Calculated properties

Calculations on orthorhombic Sr2CdPSb (Cmc2_1) with DFT (PBEsol) yield an E_f of -0.9 eV per atom.

Calculations on tetragonal copper gallium scandium telluride (Cu2GaScTe4) (I-4) with r2SCAN meta-GGA yield an E_f of -0.5 eV per atom.

Calculations on MoNiAl2 (P4/mmm) with MS2 yield an E_f of -0.3 eV per atom.

Calculations on trigonal BaInSiH (P3m1) with r2SCAN meta-GGA yield an E_f of -0.5 eV per atom.

Calculations on cubic Ti2RuRh intermetallic (Fm-3m) with SCAN yield an E_f of -0.9 eV per atom.

Calculations on YSbV2O8 (P2) with LAK (remark: doubtful: it includes the strain energy of another functional's geometry) yield an E_f of -2.6 eV per atom.

Calculations on monoclinic NaZrPO5 (C2/c) with r2SCAN meta-GGA yield an E_f of -2.9 eV per atom.

Calculations on monoclinic AgIn2Ga intermetallic (Cm) with BEEF-vdW yield an E_f of 0.0 eV per atom.

With WC, we obtain for ZnTa2O6 (C2) an E_f of -2.7 eV per atom.

Calculations on hexagonal strontium palladium silicide (SrPdSi) (P6_3/mmc) with r2SCAN meta-GGA yield an E_f of -0.7 eV per atom.

Calculations on cubic Mg2Ge with r²SCAN+D3(BJ) yield an E_f of -0.4 eV per atom. Experimentally, it has a formation enthalpy of -27.53 kcal/mol (298 K).

With DFT (PBEsol), we obtain for rhombohedral indium aluminum arsenide (In4AlAs5) (R3m) an E_f of -0.2 eV per atom.

Calculations on monoclinic strontium titanium oxide (SrTiO3) (P2_1/m) with MACE-MPA-0 (machine-learned potential) yield an E_f of -3.3 eV per atom. Experimentally, SrTiO3 (Pm-3m) has a formation enthalpy of -398.9 kcal/mol, or -3.46 eV/atom.

With HSE06+D3(BJ), we obtain for monoclinic InAsS3 (C2/m) an E_f of -0.4 eV per atom.

Calculations on tetragonal Mn3Co4Sn intermetallic (I4/mmm) with PET-OMat-S (machine-learned potential) yield an E_f of -0.1 eV per atom.

Calculations on tetragonal ZrScInAl intermetallic (I4/mmm) with DFT-LDA (remark: doubtful: it includes the strain energy of another functional's geometry) yield an E_f of -0.4 eV per atom.